DFT (PBE) predicts that HfGeSi$_{4}$N$_{8}$ (#6) has a conduction-band effective mass of 0.89 m0. DFT (PBE) gives Ge$_{2}$SSe (#11) a conduction-band effective mass of 0.25 m0. r2SCAN meta-GGA gives TiSn$_{2}$S$_{6}$ (#12) (remark: doubtful) a conduction-band effective mass of 0.81 m0. GLLB-SC predicts that Cd$_{2}$HgS$_{2}$Se (#156) has a conduction-band effective mass of 0.08 m0. DFT (PBE) gives Cs3KAg2SbBi (Pm) a conduction-band effective mass of 0.22 m0. DFT (PBEsol) gives ScInO$_{3}$ (#161) a conduction-band effective mass of 0.39 m0. DFT (PBE) predicts that Pb$_{2}$ZrTiO$_{6}$ (#87) (remark: doubtful) has a conduction-band effective mass of 0.84 m0. DFT (PBEsol) gives BaSrZrSnO$_{6}$ (#82) a conduction-band effective mass of 0.50 m0.